Simulation summary

Calculations on Mn on Ga's site in wurtzite GaN in P63mc (charge +1, spin 3/2, about Cs symmetry, nucleus: Mn with 4 N at 1.87 to 1.91 Å, part of the defect and with the most spin) with hybrid DFT (HSE06) (remark: not checked against measurements) yield a nuclear quadrupole coupling constant of ⁵⁵Mn of 73.6 MHz and a η_Q of 0.86.